At the DFT (r2SCAN) level, Fe4 Ta1 Ti5 [P4/mmm, tetragonal] shows a formation energy of -0.16 eV atom⁻¹.
At the DFT (r2SCAN) level, Mg2 Zn1 [P$\bar{6}$2m, hexagonal] shows a real permittivity ε′ at 633 nm of -35 and an imaginary permittivity ε″ at 633 nm of 21.